LAK on r2SCAN geometries run on amorphous phase of In-Ga-Zn-O with 3:2:1 cation stoichiometry, In atom (bonded to 6 O; 2.69 Å from the defect) at interstitial H (charge -1; as a hydroxyl; nearest metals Zn at 2.3 Å, Ga at 2.5 Å, In at 2.7 Å, In at 2.7 Å and In at 2.7 Å) (remark: such values missed their lab check, which had only other elements; a learned potential made the glass; it may ionize in a larger cell; metals trap two of the electrons, and in HSE06 such forms are almost never as stable as charge +1; includes a lasting rearrangement of the glass) finished: ¹¹⁵In nuclear quadrupole coupling constant (C_Q) = 161 MHz